Computed values

Within r²SCAN, triclinic Li8 O6 Ta1 (P-1) is found to have a shear modulus of elasticity of 65 GPa and an E of 162 GPa.

Within r²SCAN, SrB4O7 (Pmn21) is found to have a shear modulus of elasticity of 131 GPa and an E of 310 GPa.

Within r²SCAN+U, rhombohedral Hg1 Mn2 Ni1 O6 (R3) is found to have a shear modulus of elasticity of 59 GPa and an E of 160 GPa.

tetragonal Au2 Hg2 Ra5 Th1 (P4/mmm) was studied in PBEsol, where its shear modulus of elasticity equals 11 GPa and its E equals 29 GPa.

ZnSi2S (R3m) was studied in r²SCAN+rVV10, where its shear modulus of elasticity equals 51 GPa and its E equals 128 GPa.

tetragonal Lu1 N2 Ti1 (P4/nmm) was studied in r²SCAN+rVV10, where its shear modulus of elasticity equals 173 GPa and its E equals 413 GPa.

orthorhombic Ba2 Ge1 (Pnma) was studied in r²SCAN, where its shear modulus of elasticity equals 12 GPa and its E equals 32 GPa.

Al2GeTe (I-42d) was studied in r²SCAN, where its shear modulus of elasticity equals 33 GPa and its E equals 82 GPa.

Within r²SCAN, triclinic Na1 Ni4 O5 (P-1) is found to have a shear modulus of elasticity of 92 GPa and an E of 235 GPa.

Within r²SCAN, Ni3InGa2 (P-6m2) is found to have a shear modulus of elasticity of 64 GPa and an E of 166 GPa.

Within r²SCAN+rVV10, orthorhombic P2 Rh2 Ru1 Si1 Ti3 (Amm2) is found to have a shear modulus of elasticity of 102 GPa and an E of 265 GPa.

Within r²SCAN+U, orthorhombic Cr1 Gd2 O7 Ta1 (Imma) is found to have a shear modulus of elasticity of 107 GPa and an E of 271 GPa.

Within r²SCAN, CdAu2SnS4 (Pmma) is found to have a shear modulus of elasticity of 16 GPa and an E of 44 GPa.

trigonal C12 Ta5 Ti10 (P31m) was studied in r²SCAN, where its shear modulus of elasticity equals 180 GPa and its E equals 436 GPa.

Within r²SCAN+rVV10, cubic Cs7 Na1 Pb8 (Pa-3) is found to have a shear modulus of elasticity of 5 GPa and an E of 13 GPa.

Within r²SCAN+rVV10, tetragonal Ir1 Rh1 Te2 Y2 (I-42d) is found to have a shear modulus of elasticity of 53 GPa and an E of 138 GPa.

Within r²SCAN, ScTe (Fm-3m) is found to have a shear modulus of elasticity of 32 GPa and an E of 83 GPa.

Within r²SCAN+rVV10, Li7MgCu4Ge4 (P-43m) is found to have a shear modulus of elasticity of 47 GPa and an E of 116 GPa.

TiTa2SbTe6 (Fmm2) was studied in r²SCAN+rVV10, where its shear modulus of elasticity equals 70 GPa and its E equals 170 GPa.

monoclinic B1 Ni4 Si1 (Pm) was studied in r²SCAN, where its shear modulus of elasticity equals 83 GPa and its E equals 222 GPa.

monoclinic Al1 Be2 O6 V1 (C2) was studied in r²SCAN, where its shear modulus of elasticity equals 120 GPa and its E equals 298 GPa.

orthorhombic Mg1 Sb3 Sn2 (Immm) was studied in r²SCAN, where its shear modulus of elasticity equals 17 GPa and its E equals 47 GPa.

Within r²SCAN+U, triclinic Cr1 Ge2 Li6 Mg3 O12 (P1) is found to have a shear modulus of elasticity of 43 GPa and an E of 111 GPa.

Within r²SCAN, Co4Be17Al3 (P-4m2) is found to have a shear modulus of elasticity of 158 GPa and an E of 356 GPa.